Computed values

[r2SCAN meta-GGA] BeCu on β-Ga2O3(001): interface energy E_int = -0.80 J/m2
[r2SCAN meta-GGA] RuB2 on AlN(000-1): interface energy E_int = 2.62 J/m2
[r2SCAN meta-GGA] CaSi on Ge(111): interface energy E_int = 0.23 J/m2
[r2SCAN meta-GGA] C49-TiSi2/Si (111), with Ca segregated at the interface: interface energy E_int = 1.08 J/m2
[r2SCAN meta-GGA] Ta2B/Si (111): interface energy E_int = 0.97 J/m2
[r2SCAN meta-GGA] Ti2AlC/Ga2AsP (110): interface energy E_int = -0.26 J/m2
[r2SCAN meta-GGA] TiRe/ZnO (000-1): interface energy E_int = -1.61 J/m2
[r2SCAN meta-GGA] Mg2Cu/SiGe (001): interface energy E_int = 0.51 J/m2
[r2SCAN meta-GGA] RuZn3/6H-SiC (000-1): interface energy E_int = 1.30 J/m2
[r2SCAN meta-GGA] HfN/4H-SiC (000-1): interface energy E_int = 0.65 J/m2
[r2SCAN meta-GGA] NbCr2/AlN (10-10): interface energy E_int = 2.63 J/m2
[r2SCAN meta-GGA] NiAl/Si (111): interface energy E_int = 1.04 J/m2
[r2SCAN meta-GGA] V5Si3/Si (110): interface energy E_int = 1.62 J/m2
[r2SCAN meta-GGA] Y5Sn3/ZnO (0001): interface energy E_int = -3.32 J/m2
[r2SCAN meta-GGA] W2B/3C-SiC (001): interface energy E_int = 2.71 J/m2
[r2SCAN meta-GGA] ScRh3/BeTe (110): interface energy E_int = -0.14 J/m2
[r2SCAN meta-GGA] TaNi2/β-Ga2O3 (001): interface energy E_int = 1.08 J/m2
[r2SCAN meta-GGA] ScB12/GaN (0001): interface energy E_int = 0.46 J/m2
[r2SCAN meta-GGA] Ti5Si3/CdZnTe2 (001): interface energy E_int = 0.72 J/m2
[r2SCAN meta-GGA] ReSi/AlGaN2 (000-1): interface energy E_int = 1.14 J/m2
[r2SCAN meta-GGA] Sc3In/GaP (001): interface energy E_int = -1.82 J/m2
[r2SCAN meta-GGA] ScSn2/β-Ga2O3 (100): interface energy E_int = -3.64 J/m2
[r2SCAN meta-GGA] Nb3Ga/3C-SiC (110): interface energy E_int = 1.52 J/m2
[r2SCAN meta-GGA] Cr3Si/BeTe (001): interface energy E_int = 2.49 J/m2
[r2SCAN meta-GGA] MoSi2/Si (001), with Ir segregated at the interface: interface energy E_int = 1.29 J/m2
[r2SCAN meta-GGA] Ru2Si on In2AsP(001): interface energy E_int = 1.10 J/m2
[r2SCAN meta-GGA] IrSi/Si (111), with B segregated at the interface: interface energy E_int = 1.12 J/m2
[r2SCAN meta-GGA] NiP on c-BN(110): interface energy E_int = 3.62 J/m2
[r2SCAN meta-GGA] PdPb2/GaN (0001): interface energy E_int = 1.43 J/m2
[r2SCAN meta-GGA] V2H/diamond (001): interface energy E_int = 3.06 J/m2
[r2SCAN meta-GGA] TaB2/CdSe (000-1): interface energy E_int = 1.03 J/m2
[r2SCAN meta-GGA] Cd/AlN (0001): interface energy E_int = 1.78 J/m2